gaseous Cu(thd)2 (name: bis(2,2,6,6-tetramethyl-3,5-heptanedionato)copper) was studied in B2GP-PLYP-D3(BJ)//ωB97X-D3(BJ) (remark: not checked against measurements), where its vertical ionization potential equals 8.11 eV, its EA_v equals 1.05 eV, its EA_ad equals 1.84 eV and its vertical detachment energy of the anion equals 3.09 eV. C on O's site in rutile SnO2 [P42/mnm] (net spin 1 μB at charge +3 and 0 μB at charge +2) was studied in HISS (remark: it has rearranged away from the named sites; the same atoms are lower as another defect; this method missed its lab check), where its (3+/2+) defect level above the top of the valence band equals 2.61 eV and its (3+/2+) defect level below the bottom of the conduction band equals 1.44 eV. An O atom (bonded to 1 In and 3 Zn; 3.28 Å from the defect) at an O vacancy with two H 4.1 and 4.2 Å away (charge 0; as two H on metals; the missing O was bonded to 4 In; the metals nearest to the vacant site are In at 2.3 Å, In at 2.6 Å, In at 2.6 Å, In at 2.8 Å and Zn at 3.0 Å) in amorphous indium zinc oxide with an atomic In:Zn ratio of 1:2 was studied in LAK on r2SCAN geometries (remark: such values missed their lab check; a learned potential made the glass), where its ¹⁷O quadrupole coupling constant (C_Q) equals -2.26 MHz. Within RPBE on r2SCAN geometries, dissolved Si in VN [P-6m2] (rich limits set by the pure elements or spontaneous vacancies, ignoring other compounds) (remark: the same calculation in r2SCAN missed its lab check; this route is in doubt) is found to have an equilibrium activation energy Q for diffusion via V vacancies in the V-rich limit, measured from its lowest-energy site of 5.92 eV, an activation energy for N-vacancy-mediated diffusion at equilibrium under V-rich conditions, referenced to the most stable site of 4.14 eV, an activation energy for V-vacancy-mediated diffusion at equilibrium under N-rich conditions, referenced to the most stable site of 3.97 eV and a N-rich equilibrium activation enthalpy of diffusion via V_N, with its most stable site as the zero of energy of 9.98 eV. Within r2SCAN+rVV10, the reaction Al-O + H2 → Al-H + H-O of one molecule with one Al-O bond in Al2SiO5 (amorphous) (at a typical 1.76 Å bond making Al–O–Al angles of 114° and 128°, target Al bonded to 4 O, leaving O to 3 Al) (remark: a learned potential made the glass; rough, as the saddle's unstable mode wasn't resolved; the attacked bond doesn't fully break; a higher saddle may lie on the way) is found to have a ΔZPE‡ relative to the separated gas molecule and glass host of 0.17 eV. antipolar orthorhombic ZrO2 (Pbca) with 6.25% of the cations replaced by La and 3.12% of the anions by Cl (zero stress, one Zr30La2O62Cl2 special quasirandom structure (SQS)) was studied in HSE06 on r2SCAN+rVV10 geometries (remark: not checked against measurements), where its HOMO energy relative to the polar Pca2_1 phase, anion-aligned equals 0.04 eV and its conduction band edge relative to that of the polar Pca21 phase, with levels aligned at the anions equals -0.13 eV. Within rev-vdW-DF2, the reaction CH3CH2I* → CH2CH2I* + H* on Ir(111) precovered with 2.9 PF3 per nm² (1.03 nm² cell) (remark: not checked against measurements) is found to have a reaction energy with each species adsorbed separately of 0.08 eV. Within HISS, Si DB with Si_2O backbonding near the HfO2/Si(001) interface (0.4 Å into the Si from interface 1, the upper (001) face of Si against HfO2, total charge 0, reaction: Si-H + NH3 → Si-NH2 + H2) (remark: one path at one site in one model; the products have a lower arrangement; not checked against measurements) is found to have an E_FS relative to isolated neutral passivated site + NH3(g) of 0.33 eV.